Simulation summary

OFR2 run on Zr6IrTe2 (space group P31m), neutral Zr vacancy (14-fold site), 27-atom cell finished: DOS within ~0.4 eV of E_F = 0.763 states/eV per atom
PBEsol run on cubic YRu4P12 (yttrium ruthenium phosphide) (space group No. 204) finished: DOS within ~0.4 eV of E_F = 0.184 states/eV per atom
PBEsol run on orthorhombic Sc3Se (scandium selenide) (space group No. 62), neutral vacant Se site, 32-atom cell finished: DOS within ~0.4 eV of E_F = 1.171 states/eV per atom
r²SCAN run on monoclinic HfTaNbWC4 (space group No. 8) finished: DOS within ~0.4 eV of E_F = 0.304 states/eV per atom, VRH shear modulus G = 220.7 GPa, E_VRH = 537.7 GPa, mixing energy relative to HfNb2WC4 and HfTa2WC4 in the Cm structure = -0.927 meV/atom, ν_H = 0.218, polycrystalline longitudinal elastic wave velocity v_l = 6.956 km/s
AM05 run on Nb14MoRh (space group P4/mmm), neutral Nb vacancy (site 1 of 5), 32-atom cell finished: DOS within ~0.4 eV of E_F = 1.129 states/eV per atom
vdW-DF3-opt2 run on rhombohedral Ga4AlN2P3 (space group No. 160) finished: DOS within ~0.4 eV of E_F = 0.068 states/eV per atom
HSEsol run on cubic intermetallic HfWCr4 (space group No. 216), Cu atom occupying a Cr lattice site, 1 in 16 finished: DOS within ~0.4 eV of E_F = 0.514 states/eV per atom
BEEF-vdW run on La3Rh2PtSn3 (space group P31m), neutral Sn vacancy, 27-atom cell finished: DOS within ~0.4 eV of E_F = 0.586 states/eV per atom
PBEsol run on CaYPd6 (space group P-6m2) finished: DOS within ~0.4 eV of E_F = 0.763 states/eV per atom
r²SCAN run on hexagonal intermetallic GdCd2 (space group No. 191), Lu atom occupying a Gd lattice site, 8.33% Lu finished: DOS within ~0.4 eV of E_F = 0.602 states/eV per atom, spin polarization near the Fermi level = 17.51 %, M_tot per cell = 85.25 Bohr magnetons, maximum local spin moment = 7.484 Bohr magnetons
r²SCAN run on orthorhombic HfZrTi6Ge4 (hafnium zirconium titanium germanide) (space group No. 38) finished: DOS within ~0.4 eV of E_F = 0.928 states/eV per atom, mixing energy relative to ZrTi3Ge2 and HfTi3Ge2 in the I4mm structure = 0.226 meV/atom
r2SCAN+rVV10 run on Mo3P (space group I-42m) finished: DOS within ~0.4 eV of E_F = 0.662 states/eV per atom
GAM run on IrGe4 (space group P3121), Mg substituting for Ge (site 2 of 3), 1 in 24 finished: DOS within ~0.4 eV of E_F = 0.277 states/eV per atom
HSE06 run on orthorhombic Nb5Ge (niobium germanide) (space group No. 65), neutral vacant Nb site (site 1 of 3), 24-atom cell finished: DOS within ~0.4 eV of E_F = 0.664 states/eV per atom
optB88-vdW run on hexagonal intermetallic Au2Zn3Sn2 (space group No. 194), Cd atom occupying an Au lattice site (11-fold site), 1 in 12 finished: DOS within ~0.4 eV of E_F = 0.323 states/eV per atom
r²SCAN run on rhombohedral intermetallic TiNb2Ru4Al (space group No. 166), neutral vacant Ti site, 32-atom cell finished: DOS within ~0.4 eV of E_F = 0.184 states/eV per atom